Simulation summary

Calculations on hexagonal Ge3Sb2O9 (P63/m) with r2SCAN+rVV10 yield an absolute value of eQV_zz/h at the antimony nucleus of 528 MHz and a highest Sb NQR frequency of 159 MHz. With r²SCAN, we obtain for monoclinic TiCuKSe3 (P21/m) an absolute value of eQV_zz/h at the copper nucleus of 7.74 MHz, a highest Cu NQR frequency of 3.91 MHz, a principal EFG component V_zz at the Ti site of -2.54 ×10²¹ V/m², a Ti-site field-gradient asymmetry parameter of 0.22, an absolute value of eQV_zz/h at the titanium nucleus of 15.2 MHz and a highest Ti NQR frequency of 3.24 MHz.